| crystal | case | functional | remark | ¹⁷O quadrupole coupling constant (C_Q) [MHz] |
|---|---|---|---|---|
| a-InGaZnO4 model prepared by cooling at 3 K/ps | O atom (bonded to 2 Ga and 1 Zn; to 1 In, 2 Ga and 1 Zn without the defect; 3.57 Å from the defect) at an O vacancy (charge 0; the missing O was bonded to 3 In and 1 Zn; nearest metals In at 1.4 Å, In at 2.0 Å, In at 2.7 Å, Zn at 2.7 Å and Ga at 3.1 Å) | LAK on r²SCAN geometries | such values missed their lab check; a learned potential made the glass; it may ionize in a larger cell | 4.00 |